Simulation summary

We ran MACE-MPA-0 (machine-learned potential) on Sc2TaNbGe2 (#115) and found that its min. optical phonon freq. at Γ (imag. as negative) is 106.9 cm-1.